Computed values

Crystal & Case & Theory & Remark & Initial-state Zn 1s binding energy relative to the average for zinc in the defect-free film [eV] & Defect-induced initial-state shift in the Zn 1s binding energy of the same atom [eV] \\
\hline
InGaZnO$_4$ with an amorphous structure & Zn atom (bonded to 5 O; 2.47 Å from the defect) at an O vacancy (charge +2; the missing O was bonded to 1 In, 1 Ga and 2 Zn; nearest metals Zn at 1.9 Å, Ga at 2.4 Å, Zn at 2.5 Å, In at 2.6 Å and Ga at 3.4 Å) & DFT (r2SCAN) & not checked against measurements; a learned potential made the glass; includes a lasting rearrangement of the glass; without the cell's charged background, about 0.2 eV higher per unit of positive charge; with the core hole its sign may differ & 0.42 & 0.34 \\